First-principles data

Bi1 Cr1 O4 (I41md); r²SCAN+U; K_0: 181 GPa
In1 N3 Ti3 (P4/mmm); r²SCAN; V/N: 12.6 Å³/atom
Co1 Ge1 Mo1 Se6 (P1); r²SCAN+rVV10; ρ: 5.59 g/cm3; E_hull (compound itself excluded from the hull): 71 meV per atom; cohesive energy (E_coh): 3.88 eV atom⁻¹; electronic density of states at the Fermi level N(E_F): 0.24 per eV per atom
Cu2 Li2 O3 (Immm); r²SCAN; ρ: 4.16 g/cm3; cohesive energy (E_coh): 4.06 eV atom⁻¹